First-principles data

- Ga3AlP2As2 (R3m, No. 160), (11-20) biaxial strain, ε = +1%: DD-r2SCANH calculated Eg^dir 1.995 eV
- TiRhZn (P4mm): SOGGA N(E) within ~0.2 eV of EF 0.547 states/eV per atom
- Mo4Ag (P-1, No. 2): HISS N(E) within ~0.4 eV of EF 0.674 states/eV per atom
- LaYS2 (R3m, No. 160): DFT (r2SCAN) basal-plane ρe-ph at room temperature 27.39 μΩ·cm, phonon-limited electrical resistivity ρc at room temperature 63.61 μΩ·cm, dimensionless electron–phonon coupling λel-ph 0.151, electron MFP at room temperature 13.88 nm
- NbPt3 (Pm-3m, No. 221): r2SCAN-L N(E) within ~0.4 eV of EF 1.190 states/eV per atom
- Au2Ga2Se3S (Cm): r2SCAN+D3(BJ) calculated band gap 1.63 eV
- Sc2PBi (P6_3/mmc, No. 194), P = 1.5 GPa: hybrid DFT (HSE06) atomic volume 22.1 Å³ per atom
- AlB3Sb2As2 (Cm, No. 8): DFT-PBEsol minimum optical phonon frequency ω_min at the Γ point (imaginary modes negative) 42.75 cm^-1
- lanthanum ferrite (Imma, No. 74): PBEsol+SOC largest on-site spin moment 2.558 μB, magnitude of the largest atomic orbital magnetic moment 0.059 μB; vs expt.: LaFeO3 (Pnma): ordered moment = 4.6 μB (for Fe)
- BiTeF (P63mc), +1% biaxial strain in the (0001) plane: DFT (r2SCAN) (0001) out-of-plane strain -1.313 %
- Ta3C2 (R-3c, No. 167): BLYP N(E) within ~0.2 eV of EF 0.502 states/eV per atom
- Au2HgSiS2Se2 (C2, No. 5), lattice fixed to that of Ag2HgSiS2Se2: B3LYP+SOC calculated Eg^dir 2.503 eV
- KNaSe (P4/nmm, No. 129): GAM B0 19 GPa
- Cd2Zn3O5 (Cm, No. 8), uniaxial strain ε = +1.2% along [100]: PET-MAD-S 1.6 (machine-learned potential) minimum optical phonon frequency ω_min at the Γ point (imaginary modes negative) 59.23 cm^-1
- Fe5Ru (C2/m): optB86b-vdW N(E) within ~0.2 eV of EF 0.879 states/eV per atom, spin polarization around the Fermi energy 22.50 %, largest on-site spin moment 2.472 μB
- LiCa2NTe (P4/mmm): HSE12 calculated Eg^dir 1.616 eV